Simulation summary

At the PET-MAD-S 1.6+D3(BJ) (machine-learned potential) level, the (0001) surface of Rh2O3 (R-3c) (9.2 Å film) shows a surface energy per unit area of 2.0 J/m^2.

According to PET-OMat-S (machine-learned potential), the (001) face of S phase (MgCuAl2) (thickness t = 14.1 Å) has a surface energy per unit area of 1.4 J/m^2.

At the PET-OMAD-S (machine-learned potential) level, a (101)-oriented Ni1 Ru1 Si4 surface (P4/mmm) (thickness t = 15.9 Å) (remark: doubtful: the cells may differ in a second way, such as a distortion that only some of them made, so their differences needn't come from the stated change) shows a surface energy per unit area of 1.3 J/m^2.

According to MEAM (force field), a (001)-oriented bcc Fe surface (Im-3m) (thickness t = 15.6 Å) has a surface energy per unit area of 2.5 J/m^2. In experiments on Fe (δ, Im-3m), the mean surface energy is 2.08 J/m² (at the melting point).

According to PET-OMat-S (machine-learned potential), a (110)-oriented Mn1 Te1 surface (Fm-3m) (thickness t = 7.9 Å) (remark: not the ground state) has a surface energy per unit area of 0.5 J/m^2.

At the PBEsol level, a (111)-oriented cuprite Cu2O surface (thickness t = 7.3 Å) shows a surface energy per unit area of 0.9 J/m^2.

According to PET-OMat-S (machine-learned potential), a (11-20)-oriented I1 Si2 Y3 surface (P-3m1) (thickness t = 4.1 Å) has a surface energy per unit area of 0.9 J/m^2.

According to r2SCAN, the (11-20) surface of MgS2 (R-3m) (10.0 Å film) has a surface energy per unit area of 0.7 J/m^2.

According to r2SCAN, a (11-20)-oriented Hg1 Mg1 Se1 Te1 surface (R3m) (thickness t = 6.7 Å) (remark: doubtful: it includes the strain energy of another functional's geometry) has a surface energy per unit area of 0.3 J/m^2.

According to PBE, a (0001)-oriented layered hexagonal AlN surface (thickness t = 10.4 Å) has a surface energy per unit area of 0.8 J/m^2.

According to PBE, the (001) surface of Au3Ag2 (Immm) (7.2 Å film) (remark: doubtful: it includes the strain energy of another functional's geometry) has a surface energy per unit area of 1.0 J/m^2.

At the PBE level, a (010)-oriented ordered NiGe0.5Si0.5 surface (P21/m) (thickness t = 5.0 Å) (remark: doubtful: it includes the strain energy of another functional's geometry) shows a surface energy per unit area of 1.6 J/m^2.

At the CHGNet 0.3.0 (machine-learned potential) level, a (100)-oriented As2 Ba1 Co1 Fe1 surface (I-4m2) (thickness t = 3.9 Å) shows a surface energy per unit area of 0.6 J/m^2.

At the PBEsol level, a (010)-oriented Nb2 O5 surface (Pmmn) (thickness t = 12.9 Å) shows a surface energy per unit area of 0.7 J/m^2.

At the PET-MAD-S 1.6+D3(BJ) (machine-learned potential) level, a (110)-oriented Bi1 Ga2 Sb1 surface (I-42d) (thickness t = 6.7 Å) shows a surface energy per unit area of 0.6 J/m^2.

At the PBEsol level, a (11-20)-oriented As1 In3 N1 P1 surface (P3m1) (thickness t = 4.0 Å) shows a surface energy per unit area of 0.4 J/m^2.